Simulation summary

Formula & Symmetry & Case & Functional & Remark & Result \\
\hline
α-cristobalite SiO2(101) with a single-silanol surface concentration of 4.9 × 10¹⁴ cm⁻² & - & reaction O-H* + Si(OMe)4 + H2O → O-Si(OMe)3* + MeOH + H2O (first ligand exchange), simulation cell of area 1.63 nm² & r2SCAN+rVV10 & the saddle covers only part of the step & lower bound on the imaginary frequency of the transition state 756 cm⁻¹ \\
bare, unpassivated (101) surface of the anatase polymorph of TiO2 & - & C atom (in C9H21O3Ti; bonded to 3 H and C; one of 6 alike) of the adsorbed product of the step Ti(OiPr)4 → Ti(OiPr)3* + OiPr*, areal coverage of 0.86 per square nanometer & PBEsol ΔSCF on r2SCAN+rVV10 geometries & its lab check passed, but had no case like this; the product may have lower forms & C 1s binding energy (referenced to the vacuum level of the adsorbate-free surface, calibrated to one measured line) 290.28 eV \\
Si2H6* → 2 SiH3* over Si-terminated NiSi2(111) bearing 7.8 CO per nm² & - & A = 1.15 nm² & rev-vdW-DF2 & this method missed its lab check on clean surfaces' barriers; the surface itself rearranges; the layer rearranges into a lower form than its reference; the layer has a lower arrangement that the search missed; counts from the reactant's rearranged layer; the top may be too high, as its layer is in a higher form than the reactant's; the layer is metastable & activation barrier relative to the adsorbed reactant 1.35 eV \\
orthorhombic HfSi2 (hafnium disilicide) & Cmcm & C49 phase (c < a < b setting), uniaxial tension along [100], lateral stresses relaxed & r2SCAN & past the first instability in r2SCAN & length of the most stretched Si–Si bond at 25% tensile strain 2.870 Å \\
reaction Ni(acac)2* → Ni(acac)* + acac* on Al/Ni-terminated NiAl(110) precovered with 4.9 C2H5 per nm² & - & 1.64 nm² cell, acac: acetylacetonate & rev-vdW-DF2 & the layer rearranges into a higher form than its reference, and a lower one may exist; getting through the layer probably has a higher barrier; DFT didn't follow the whole path & Ni-O separation at the saddle point for the dissociating bond 2.01 Å; imaginary frequency of the transition state (magnitude, rigid slab) 84 cm⁻¹; net Bader charge on the adsorbate in the activated complex -1.23 e; ΔE_ZPE‡ for the forward reaction -0.07 eV \\
isolated Cr atom on suspended defect-free single-layer 2H-MoS2, strained 2% biaxially in tension & - & at the highest point of the minimum-energy path through the sheet & r2SCAN+rVV10 & - & deformation energy, E_def, of the 2D sheet 4.29 eV \\
a shorted capacitor of wurtzite Zn0.67Mg0.33O (0001) between Au(111) electrodes & - & 8 cation planes thick, ordered alloy with zigzag chains of the rarer cation, fcc Au strained to fit the film, abrupt single-domain model & r2SCAN+rVV10 & not checked against measurements; an electrode reconstructed & out-of-plane E-field in the film (negative if depolarizing) -3.5 MV/cm \\
non-crystalline In–Ga–Zn oxide with [In]:[Ga]:[Zn] = 2:3:1 & - & Ga atom (bonded to 5 O at 1.87 to 2.12 Å), sample 4, generated by quenching, no defect introduced & LAK on r2SCAN geometries & such values missed their lab check; a learned potential made the glass & ⁷¹Ga QCC (C_Q) 12.5 MHz \\